Simulation summary

HSEsol gives Al1 Cu2 In1 S2 Se2 in P1 an atomic volume of 20.9 Å3/atom.
r²SCAN+rVV10 gives Ruddlesden-Popper Ba2ZrS4 a rigidity modulus of 32 GPa and an E of 82 GPa.
r2SCAN gives B3 Mn5 in I4/mcm a spectral width of the hyperbolic region of 0.00 eV, a C* value in CIELAB colour space of 4, a lightness L* of 80, a color coordinate a* of 0.00, a yellowness (b*) of 4 and a lowest of the three principal plasma energies of 2.61 eV.
r²SCAN+rVV10 predicts that the (111) surface of Th4AlGe in I422 has a surface energy σ of 1.53 J m-2.
r2SCAN gives CaCe2N3 in P63/mmc a bulk modulus B_0 of 121 GPa.
r²SCAN+rVV10 gives AuBi2 in Pa-3 a heat of formation of 0.00 eV/atom.
r²SCAN+rVV10 gives a (0001)-oriented surface of aluminum monotelluride in P6_3/mmc a VBM depth below vacuum of 5.23 eV.
r2SCAN gives La4MgTi3O12 in P-1 a reflectance difference between polarizations at 633 nm of 2 points, a ⟨ε_2^inter⟩ (λ = 800–2500 nm) of 3.5, a ⟨σ_abs⟩/V over the 700–1350 nm band for a small sphere in H₂O of 4.2 μm² per μm³ and a ⟨σ_abs⟩/V over the 400–700 nm band for a small sphere in H₂O of 2.3 μm² per μm³.
r²SCAN0 gives Bi2Mg4O9 in P-3c1 a computed bandgap energy of 4.21 eV.
r2SCAN predicts that Li2ZnSnS4 in Pc has a phonon thermal conductivity κ_ph in the direction where it is highest, from the Boltzmann equation with r2SCAN at 300 K of 8.81 W/(m K).
Boltzmann equation in the hybrid HSE06 predicts that Cr1 Mg1 O4 V1 in Imma (remark: without scattering by spins) has a ratio of largest to smallest principal lattice thermal conductivity at 300 K from the phonon Boltzmann equation at the HSE06 level of 1.24, a lattice thermal conductivity along the least conductive direction at 300 K (BTE, HSE06) of 29.11 W/(m K), a HSE06-BTE ⟨κ_l⟩ at 300 K of 33.45 W/(m K) and an orientation-averaged phonon thermal conductivity at 300 K for a crystallite size of 50 nm, calculated with the HSE06 hybrid functional of 11.8 W/(m K).
r2SCAN gives Bi1 Lu1 O3 in R3c a phononic thermal conductivity κ_ph parallel to the crystallographic a axis at 300 K from the BTE at the r2SCAN level of 3.51 W/(m K), a lattice thermal conductivity along the b axis at 300 K (BTE, r2SCAN) of 3.51 W/(m K), a lattice thermal conductivity κ_L in the c direction at 300 K from the phonon BTE with the r2SCAN functional of 3.58 W/(m K), a Λ_50 at 300 K (phonon BTE, r2SCAN) of 35.4 nm, an average LTC at 300 K excluding isotope scattering, from r2SCAN Boltzmann transport calculations of 3.53 W/(m K) and a proportion of heat-carrying phonon scattering due to four-phonon interactions in an r2SCAN BTE calculation at 300 K of 12.1 %.
r2SCAN predicts that a (101)-oriented surface of tetragonal La4310 has a surface energy σ of 1.38 J m-2.
r²SCAN+rVV10 gives α-germanium telluride a bulk modulus B_0 of 37 GPa. Measurements on it find a bulk modulus of 49.9 GPa.
r²SCAN+rVV10 predicts that BiCuP2Se6 in P-31c has a mass per unit volume of 5.45 g cm⁻³, an energy above the convex hull of competing phases of 18 meV per atom and a cohesive energy (E_coh) of 3.21 eV/atom.
Boltzmann equation in r²SCAN predicts that Al2 O1 Ti3 in P4_132 (remark: without scattering by electrons; metallic, and in good metals electrons carry most of the heat; the lattice part leaves out scattering by electrons, so may be too high) has an electronic thermal conductivity at 300 K from the Wiedemann–Franz law (r2SCAN) of 6.90 W/(m K), a ratio of κ_L in the most conductive direction to that in the least conductive at 300 K (Boltzmann transport, r²SCAN) of 1.00, a r2SCAN phonon thermal conductivity κ_ph in the direction of poorest heat conduction at 300 K of 16.9 W/(m K) and a κ_l,avg (300 K, phonon BTE, r2SCAN) of 16.95 W/(m K).
r2SCAN gives La2 Ni1 Zn1 in P2_1/m a bulk modulus B_0 of 37 GPa.
r2SCAN gives Au5 In1 Zn1 in Cmcm a degree of current spin polarization (negative when minority-spin dominated) of 0.00 %, a lowest intraband plasma frequency over all polarization directions of 6.60 eV, a highest Drude plasma frequency along any direction of 7.30 eV, a resistivity–mean free path product of 12.5 10⁻¹⁶ Ω m², a best-axis ρλ product of 11.4 10⁻¹⁶ Ω m² and a product of bulk resistivity and mean free path along the least favourable axis of 13.4 10⁻¹⁶ Ω m².
r2SCAN predicts that Mg1 Te4 Zn3 in I-42m has a heat of formation of -0.68 eV/atom.
r2SCAN predicts that Co9 Ge4 H2 in Fmm2 has a heat of formation of 0.14 eV/atom.
r2SCAN gives Hg3 Pb4 in Cm a mass per unit volume of 12.03 g cm⁻³, an energy above the convex hull of competing phases of 28 meV per atom, a cohesive energy (E_coh) of 1.77 eV/atom and a density of states at the Fermi energy of 0.45 per eV per atom.
HSE06 gives fluorite-type radium fluoride a computed bandgap energy of 7.90 eV.
HSE06 predicts that O5 Si2 Sr1 in Cmce has a computed bandgap energy of 6.23 eV.
r2SCAN predicts that a (001)-oriented surface of Co2 In5 Sc2 Zr2 in P2/m has a surface energy σ of 1.12 J m-2.